{"compound": "α-cristobalite SiO₂(101) slab bearing 4.9 single silanols (≡Si-OH) per square nanometer of surface", "system": "band of the Si-O stretch of OH bonded to Si (mixed with the bend of OH bonded to Si; motion of the slab's own bonds; the higher in wavenumber of 2 such; 2 modes per cell) at the reacting site after the step O-H* + SiMe3(OMe) → O-SiMe2(OMe)* + CH4, 1.6 nm² supercell", "method": "r2SCAN+rVV10", "remark": "the product may have lower forms", "average bond length for the stretching mode [Å]": 1.618, "longitudinal Cartesian force constant between the bonded atoms [eV/Å²]": 28.3, "assigned motion's contribution to the vibrational band [%]": 57}